DFT results

Within rev-vdW-DF2, AlCu5La12S28Si3 (P3) is found to have a mean atomic volume of 22 Å³ per atom.
Within r²SCAN, Na2GeIrO6 (P21/c) is found to have a formation energy per atom of -1.4 eV atom⁻¹.
MgS4Tb2 (Pca2_1) was studied in r²SCAN, where its formation energy per atom equals -2.2 eV atom⁻¹.
The (113) surface plane of O4Sr2 (Cmcm) was studied in r²SCAN (remark: perhaps lowered by a distortion), where its specific surface energy equals 0.5 J/m2.
Ca2NbO6V (P2_1/c) was studied in r2SCAN+U, where its modulus of rigidity equals 97 GPa and its Young's modulus equals 246 GPa.
Within r2SCAN+rVV10, AsB5N4 (P2_1) is found to have a formation energy per atom of -1.1 eV atom⁻¹.
Within the learned potential PET-OMATPES, at its own relaxed structure and not DFT's, NiZrN2 (R-3m) is found to have a volume after relaxation with a machine learning potential of 10.70 Å³ per atom, a ML-potential energy of formation for structures optimised with the same potential of -0.915 eV atom⁻¹ and a MLIP energy above competing phases (MLIP-relaxed structures) of 147 meV per atom.
CoGa6La2 (Fm-3m) was studied in r²SCAN, where its calculated bandgap equals 0.0 eV.